Calculated properties

N12 gives InGaS3 (R3m) (remark: doubtful: it includes the strain energy of another functional's geometry) a formation energy from the elements of -0.44 eV per atom.